{"formula": "amorphous HfO2 with 6.7 OH/nm²", "case": "reaction [C6H5N]H* + ZnEt2 → [C6H5N]ZnEt* + C2H6 (ZnEt2 = diethylzinc) at a full inhibitor layer of aniline (bound by aniline + OH* → C6H6N* + H2O; 4.2 per nm²), 1.19 nm² surface unit cell, gas-phase pressure of 10 Pa", "xc": "transition-state theory on rev-vdW-DF2//r2SCAN+rVV10", "remark": "not checked against measurements; one patch of a glass that a learned potential made; with estimated vibrations", "log10 of the first-order rate constant for reaction of the adsorbed species, in s⁻¹, at 250 °C": -4.5}